Computed values

Sr-doped m-ZrO₂ (P21/c, 6.25% cation substitution, 3.12% of O sites vacant for charge compensation, dopants filling successive cation planes normal to the polar-phase c axis), stress-free, Zr30Sr2O62 cell
functional: HSE06
remark: not checked against measurements
orientationally averaged ε∞: 4.40

BH(PH₃)⁺ formation from gas-phase BH₂(PH₃) (e⁻ + BH₂(PH₃) → BH(PH₃)⁺ + H + 2e⁻)
functional: CCSD(T)//ωB97X-D3(BJ)
remark: not checked against measurements
thermodynamic threshold energy at 0 K: 11.18 eV